Within HSE06+D3, Ti8RuCu2Te (P-1) is found to have a formation energy of -0.3 eV/atom. BiAlO3 (Cm) was studied in an optimally tuned hybrid with spin-orbit coupling, where its calculated band gap equals 3.1 eV.